At the r2SCAN level, Ge6Mn4Sc (I-42m, No. 121) shows a field gradient Vzz (Sc) of 3.69 ×10²¹ V/m², a field gradient's asymmetry (Sc) of 0.18, a quadrupole coupling size (Sc) of 19.6 MHz, a highest NQR line (Sc) of 4.19 MHz, a field gradient Vzz (Mn) of -4.94 ×10²¹ V/m² and a field gradient's asymmetry (Mn) of 0.52. According to r2SCAN, PbTa2V2O11 (R-3m) has a field gradient Vzz (V) of -0.093 ×10²¹ V/m², a field gradient's asymmetry (V) of 0.00, a quadrupole coupling size (V) of 0.117 MHz and a highest NQR line (V) of 0.025 MHz. According to r2SCAN+U, F8Li5Ni (Cmmm, No. 65) has a field gradient Vzz (Ni) of -12.6 ×10²¹ V/m², a field gradient's asymmetry (Ni) of 0.02, a quadrupole coupling size (Ni) of 49.3 MHz and a highest NQR line (Ni) of 24.7 MHz. According to r2SCAN, Ba2YF7 (P21/c) has a field gradient Vzz (Y) of 5.61 ×10²¹ V/m² and a field gradient's asymmetry (Y) of 0.92.